Simulation summary

AlMeCl2 adsorbed on a free monolayer of MoS2, 0.72 intact molecules per nm²; r2SCAN+rVV10; shortest adsorbate–surface Al–S distance: 2.63 Å; maximum change in Al–Cl bond length upon adsorption: 0.030 Å; maximum change in Al–C bond length upon adsorption: 0.010 Å; maximum change in C–H bond length upon adsorption: 0.003 Å
AlCl₃ on Ge(100)-(2×1) bearing a SH–H pair on every dimer in the same-side (non-alternating) arrangement along the row, 0.78 intact molecules per nm²; r2SCAN+rVV10; shortest adsorbate–surface Al–S distance: 2.37 Å; minimum H-bond length, surface S-H···Cl (H···acceptor distance): 2.43 Å; maximum change in Al–Cl bond length upon adsorption: 0.068 Å
AlMe3 adsorbed on zinc-blende ZnS(110), with one H2S for each top Zn, a third of them split into SH and H, 0.82 intact molecules per nm²; r2SCAN+rVV10; shortest adsorbate–surface Al–S distance: 2.48 Å; maximum change in Al–C bond length upon adsorption: 0.046 Å